DFT results

| crystal | case | functional | remark | O 1s XPS binding energy shift vs. the mean over O atoms in the defect-free film [eV] |
|---|---|---|---|---|
| a-InGaZnO4 cooled at a rate of 270 × 10¹² K/s | O atom (neighbours Ga at 1.81 Å (which has 3 O), Zn at 2.00 Å (4 O), In at 2.07 Å (6 O); 2.91 Å from the defect) at interstitial H (charge -1; as H on metal; nearest metals Ga at 1.6 Å, Zn at 3.0 Å, In at 3.0 Å, Zn at 3.1 Å and Ga at 3.2 Å) | r2SCAN ΔSCF | not checked against measurements; a learned potential made the glass; usually not the lowest form at this charge; includes a lasting rearrangement of the glass; without the cell's charged background, about 0.2 eV higher per unit of positive charge | -0.15 |